DFT results

At the r2SCAN level, a Ga atom (bonded to 4 O; 3.58 Å from the defect) at interstitial H (charge +1; as a hydroxyl; nearest metals Ga at 2.4 Å, Zn at 2.5 Å, Zn at 2.6 Å, Ga at 2.8 Å and Zn at 3.1 Å) in amorphous Ga-Zn oxide (Ga:Zn = 1:2) (remark: not checked against measurements; a learned potential made the glass; without the cell's charged background, about 0.2 eV higher per unit of positive charge; with the core hole its sign may differ) shows an initial-state ΔBE(Ga 1s) vs. the Ga mean in the defect-free film of 0.10 eV and a Ga 1s BE shift (initial state only, same atom, defective minus pristine) of 0.02 eV. At the transition-state theory on rev-vdW-DF2//r²SCAN+rVV10 level, the reaction [C5H7O2]* + Mo(NMe2)4 → NMe2* + [C5H7O2]Mo(NMe2)3* (Mo(NMe2)4 = tetrakis(dimethylamido)molybdenum) at a full inhibitor layer of acetylacetone (enol) (bound by Hacac → C5H7O2* + ½ H2; 2.7 per nm²) on bare W(110) (1.48 nm² cell, gas at 10 Pa) (remark: not checked against measurements; from a constrained structure, not a true saddle; the final products' energy is unknown; with estimated vibrations) shows a log₁₀ of the net reaction rate per surface site (s⁻¹) at 150 °C, side reactions ignored of -52.0, a log₁₀ of the net reaction rate per surface site (s⁻¹) at 250 °C, side reactions ignored of -43.3 and a log₁₀ of the net reaction rate per surface site (s⁻¹) at 350 °C, side reactions ignored of -37.3. At the optB88-vdW//rev-vdW-DF2 level, the reaction Ir(C2H4)(Cp)* → Ir(C2H4)* + (Cp)* on Al/Ir-terminated IrAl(110) (remark: this method puts whole depositions too far uphill) shows a reaction energy relative to isolated adsorbed species, without coadsorbate interactions of 0.14 eV. At the RPBE at r²SCAN's lattice level, a defect pair of a substitutional carbon impurity at the oxygen site and a substitutional silicon impurity at the aluminum site in α-Al₂O₃ (charge -1, C1 symmetry, local vibrational mode: the 2nd highest of 2) (remark: its lab check passed, but had no case like this) shows a mode frequency (harmonic) of 953 cm^-1. According to HSE06 on r²SCAN geometries, an O atom (neighbours Ga at 1.86 Å (which has 4 O), Zn at 1.98 Å (4 O), Zn at 2.01 Å (3 O); 3.25 Å from the defect) at an O vacancy (charge +1; the missing O was bonded to 2 Ga and 2 Zn; nearest metals Ga at 1.6 Å, Zn at 1.9 Å, Zn at 2.4 Å, Ga at 2.4 Å and Zn at 3.5 Å) in non-crystalline InGaZnO₄ (remark: a learned potential made the glass; this form is never the stable one in HSE06) has a s contribution to the local spin moment in the PAW sphere of 0.005 electrons and an atomic p spin population (PAW sphere) of 0.045 electrons. At the PBE0-D3(BJ)//ωB97X-D3(BJ) level, gaseous NiOBr (name: bromooxonickel) (remark: not checked against measurements) shows a vertical ionization energy of 10.50 eV, an adiabatic IE with rearrangement upon ionization of 9.89 eV, a vertical electron affinity EA_v of 3.23 eV, an adiabatic electron affinity of 3.21 eV and a vertical detachment energy (VDE) of the anion of 3.30 eV. According to ωB97M-V//ωB97X-D3(BJ), the gas-phase dissociation ZrMeF3⁺ → ZrMeF2⁺ + F (remark: not checked against measurements) has a dissociation energy at 0 K of 4.34 eV. According to PBEsol on HSE06 geometries, a defect pair of a vacancy on the germanium sublattice and interstitial hydrogen in argutite (GeO₂) (charge -2, spin 1/2, about Cs symmetry, nucleus: Ge with 6 O at 1.86 to 1.92 Å, 1.92 Å from the atom with the most spin) (remark: the isotropic part lacks core polarization) has a ⁷³Ge Fermi contact hyperfine interaction of 10.7 MHz and a b(⁷³Ge) (hyperfine tensor with A∥ = a + 2b) of 0.19 MHz. According to ωB97X-D3(BJ), gaseous SnOCl2 (name: dichlorooxotin) has a ZPVE of 0.129 eV. According to optB88-vdW//rev-vdW-DF2, the (10-11) facet of TaSi₂ (tantalum silicide) in P6₄22 (outer planes as cut: Si/Si/Si/Si at depths of 0.0/0.6/0.7/1.3 Å) (remark: not checked against measurements) has a vacuum work function of 5.17 eV. In experiments on TaSi2 (P6222), the work function is 4.71 eV (298 K). At the r²SCAN+rVV10 + spin-orbit coupling level, chromium atom replacing zirconium in a free-standing 1T-ZrS₂ monolayer (remark: a shallow level, mostly set by the cell's size; depends on the cell's size; one charge is never the lowest in HSE06 (negative U); such values missed their lab check) shows an acceptor level (0/-1) above Ev of 0.19 eV, an acceptor level (0/-1) below Ec of 1.30 eV and a position of the 0/-1 defect transition level relative to E_vac of -6.56 eV. At the r²SCAN on r²SCAN+rVV10 geometries level, reacted H2Se (split into HSe (with no bond to the surface) and H (on N)) on β-Si₃N₄(0001) (6.0 NH₂/nm², 6.0 NH/nm²) (adsorbed at a surface density of 0.67 × 10¹⁴ per cm²) (remark: other products may be lower) shows a change in the vacuum energy level from the adsorbate-free to the adsorbate-covered surface of 1.17 eV.